Simulation summary

amorphous HfO2 with 6.7 OH/nm², reaction [C2H3O2]* + Ru(tmm)(CO)3 → [C2H3O2]Ru(tmm)(CO)2* + CO (Ru(tmm)(CO)3 = tricarbonyl(trimethylenemethane)ruthenium) at a full inhibitor layer of acetic acid (bound by AcOH + OH* → C2H3O2* + H2O; 6.7 per nm²), less one molecule per cell,, 1.19 nm² slab cell, gas phase at 10 Pa by transition-state theory on HSE06-D3(BJ)//r2SCAN+rVV10 (remark: not checked against measurements; one patch of a glass that a learned potential made; with estimated vibrations) => −k_B d ln k_des/d(1/T) of the gaseous product at 250 °C 0.17 eV, log10 of the desorption rate constant of the gaseous product in s⁻¹ at 250 °C 12.2
methylated amorphous SiO2 (a model of SiOCH), with 2.8 Si-CH3 and 1.4 OH per nm², carrying the product of O-H* + Ru(dmbd)(CO)3 → O-Ru(CO)3(dmbd·H)*, reaction Ru(CO)3(dmbd·H)* + H2 → RuH(CO)3* + dmbd·H2, 1.45 nm² slab cell, gas phase at 10 Pa by transition-state theory on rev-vdW-DF2//r2SCAN+rVV10 (remark: not checked against measurements; one patch of a glass that a learned potential made; the slab may have a lower form) => −k_B d ln k_des/d(1/T) of the gaseous product at 250 °C 0.63 eV, log10 of the desorption rate constant of the gaseous product in s⁻¹ at 250 °C 11.2